| Compound | System | Functional | Remark | ΔBE (Zr 3d, Fermi-referenced solid minus vacuum-referenced ZrF4 gas) [eV] |
|---|---|---|---|---|
| TiN(111)/orthorhombic Hf0.5Zr0.5O2/TiN(111) stack | Zr atom (bonded to 4 O at 2.19 to 2.31 Å and 1 Ti at 2.97 Å; 2.5 Å into the orthorhombic Hf0.5Zr0.5O2 from the electrode's outer plane that the polarization points towards) in a stack | PBEsol ΔSCF on r2SCAN geometries | atoms' shifts narrowly missed their lab check; one small model of the interface; the stack's own moments are left out; a final state screened by an electron from the metal, up to 1 eV under the poorly screened one; the oxide's binding energies are probably too high | -11.07 |
| TiN(001)/a-ZrO2/TiN(001) stack with 5.2 extra O atoms per nm² | Zr atom (bonded to 7 O at 2.07 to 2.32 Å; 3.7 Å into the amorphous ZrO2 from the electrode's outer plane) in a stack | PBEsol ΔSCF on r2SCAN geometries | atoms' shifts narrowly missed their lab check; one small model of the interface; the oxide's binding energies are probably too high | -9.15 |
| Pt(111)/a-ZrO2/Pt(111) | Zr atom (bonded to 6 O at 2.06 to 2.14 Å; 5.0 Å into the amorphous ZrO2 from the electrode's outer plane) in a stack | PBEsol ΔSCF on r2SCAN geometries | atoms' shifts narrowly missed their lab check; one small model of the interface; the oxide's binding energies are probably too high | -9.90 |